First-principles data

* Cs₂RbTlF₄ (P2/m): HSE12s bulk modulus B_0 27 GPa
* CaYZn₂Ge₂ (P3̄m1): HSE bulk modulus B_0 64 GPa
* Ba₂AsCl (R3̄m): DFT-LDA bulk modulus B_0 33 GPa
* ordered Si₀.₅Ge₁.₅N₂O (P1): GGA-PBEsol bulk modulus B_0 88 GPa
* ordered Hf₀.₇₅Zr₀.₂₅O₂ (I4̄2m): r²SCAN bulk modulus B_0 202 GPa
* ordered In₀.₆Ga₀.₂Al₀.₂As (Cm): GGA-PBEsol bulk modulus B_0 61 GPa
* TiHg₂Cu₃ (P3̄m1): PET-OMat-S (machine-learned potential) bulk modulus B_0 98 GPa
* Li₂BaSbP (I4mm): PET-OMat-S (machine-learned potential) (remark: doubtful: the cell is unstable against strain in DFT) bulk modulus B_0 35 GPa
* Ga₃AlBN₅ (R3m): GGA-PBEsol bulk modulus B_0 208 GPa
* V₂MoRu (P4/mmm): GGA-PBEsol bulk modulus B_0 263 GPa
* LaGaSeS (Pm): GGA-PBEsol bulk modulus B_0 68 GPa
* GaAlNAs (P2221): PET-OMat-S (machine-learned potential) bulk modulus B_0 95 GPa
* MoWPt10 (C2/m): GGA-PBEsol bulk modulus B_0 291 GPa
* ordered Cs₀.₅RbNa₁.₅As (R3̄m): SevenNet-l3i5 (machine-learned potential) bulk modulus B_0 13 GPa
* CaMgSe₂ (R3̄m): PET-OMAD-S (machine-learned potential) bulk modulus B_0 53 GPa
* ordered SrHf₀.₅Zr₀.₅P₂ (P2/m): r²SCAN bulk modulus B_0 82 GPa